DFT results

Compound, Space group, System, Theory, Remark, Result
Cu7Rh2, Fmmm, -, HSE, -, "near-Fermi-level density of states (DOS, window half-width ≈ 0.2 eV) 0.437 states/eV per atom"
Co3CuAl4, Pmmm, -, PBEsol+SOC, -, "near-Fermi-level density of states (DOS, window half-width ≈ 0.2 eV) 0.572 states/eV per atom; largest local spin magnetic moment μ_spin 0.324 Bohr magnetons; maximum on-site orbital magnetic moment (absolute value) 0.017 Bohr magnetons"
TiCo, Pm-3m, "-3.6% uniaxial strain along [111], other dimensions held", vdW-DF, -, "near-Fermi-level density of states (DOS, window half-width ≈ 0.2 eV) 1.182 states/eV per atom; mean Fermi velocity ⟨v_F⟩ 3.066 10⁵ m/s; spin polarization around the Fermi energy 11.95 %; axial stress under uniaxial loading (tensile positive) -10.26 GPa"
Mo2Hf3C2N3, R3m, -, HSE, -, "near-Fermi-level density of states (DOS, window half-width ≈ 0.2 eV) 0.302 states/eV per atom"
NiAs-type niobium monosulfide, P6_3/mmc, -1.5% axial strain in the [11-20] direction, r²SCAN+SOC, -, "near-Fermi-level density of states (DOS, window half-width ≈ 0.2 eV) 0.654 states/eV per atom; mean Fermi velocity ⟨v_F⟩ 5.353 10⁵ m/s; energy difference ΔE with respect to the unstrained lattice 1.769 meV/atom; axial stress under uniaxial loading (tensile positive) -2.393 GPa"
CdCr2VO6, R3, -, WC, -, "near-Fermi-level density of states (DOS, window half-width ≈ 0.2 eV) 0.489 states/eV per atom; spin polarization around the Fermi energy 99.99 %; largest local spin magnetic moment μ_spin 2.569 Bohr magnetons"
Ti5VSn2O2, Amm2, at 9 GPa, r²SCAN, -, "near-Fermi-level density of states (DOS, window half-width ≈ 0.2 eV) 0.623 states/eV per atom"
Sc6Mg2O, Fm-3m, -, HSE12s, -, "near-Fermi-level density of states (DOS, window half-width ≈ 0.2 eV) 0.753 states/eV per atom"
Pd7Ta, Fm-3m, -, revTPSS, -, "near-Fermi-level density of states (DOS, window half-width ≈ 0.2 eV) 0.838 states/eV per atom"
Cr4Nb5, I4/mmm, -, r²SCAN, -, "near-Fermi-level density of states (DOS, window half-width ≈ 0.2 eV) 0.779 states/eV per atom"
Ni3Ge, Fm-3m, -, GGA-PBEsol, -, "near-Fermi-level density of states (DOS, window half-width ≈ 0.2 eV) 0.687 states/eV per atom; mean Fermi velocity ⟨v_F⟩ 4.490 10⁵ m/s"
Ni2SiGe, Fm-3m, -, SCAN, -, "near-Fermi-level density of states (DOS, window half-width ≈ 0.2 eV) 0.349 states/eV per atom; mean Fermi velocity ⟨v_F⟩ 6.719 10⁵ m/s"
CoAgInSb, P2/m, -, r²SCAN, -, "near-Fermi-level density of states (DOS, window half-width ≈ 0.2 eV) 0.541 states/eV per atom"
InBi, P-6m2, -2% uniaxial strain along [0001], rev-vdW-DF2, "doubtful: the k-mesh, or the interpolation on it, may be too coarse", "near-Fermi-level density of states (DOS, window half-width ≈ 0.2 eV) 0.559 states/eV per atom"
Ga2Cu6Ca, P4/mmm, cell parameters taken from CaCu6Si2, GGA-PBEsol, -, "near-Fermi-level density of states (DOS, window half-width ≈ 0.2 eV) 0.350 states/eV per atom"
tin carbide, P-4m2, -, GGA-PBEsol, -, "near-Fermi-level density of states (DOS, window half-width ≈ 0.2 eV) 0.348 states/eV per atom"